Mn₃NiP in #123 was studied in GGA-PBEsol (remark: not the ground state), where its ΔHf equals 0.37 eV atom⁻¹. BaSr₂Sn₃O₉ in #164 was studied in MACE-MPA-0 (machine-learned potential), where its ΔHf equals -2.34 eV atom⁻¹. Ba3HfZr2O9 in Cmmm was studied in GGA-PBE, where its ΔHf equals -3.32 eV atom⁻¹. Within GGA-PBEsol, InAgO in #67 (remark: doubtful: it includes the strain energy of another functional's geometry) is found to have a ΔHf of -0.27 eV atom⁻¹. Within r2SCAN meta-GGA, Ge2SnN4 in Pm is found to have a ΔHf of -0.01 eV atom⁻¹. Within PBE+D3(BJ), TiMoS₄ in #187 is found to have a ΔHf of -1.12 eV atom⁻¹. Within MACE-MPA-0 (machine-learned potential), Pb2BiTaO6 in I4/m is found to have a ΔHf of -1.87 eV atom⁻¹. NbReS₂Se₂ in #160 was studied in optB88-vdW, where its ΔHf equals -0.72 eV atom⁻¹. Within MACE-MPA-0 (machine-learned potential), CaIrO3-type gallium(III) oxide in #63 is found to have a ΔHf of -1.75 eV atom⁻¹. Experimentally, Ga2O3 (C2/m) has a formation enthalpy of -1089 kJ/mol (298.15 K). Within r2SCAN meta-GGA, Sc₃InAl₂N₆ in #5 is found to have a ΔHf of -1.48 eV atom⁻¹. Within GGA-PBEsol, BaPbHf2O6 in Amm2 is found to have a ΔHf of -3.09 eV atom⁻¹. Within GGA-PBEsol, ZrNi₃Si₈ in #21 is found to have a ΔHf of -0.17 eV atom⁻¹.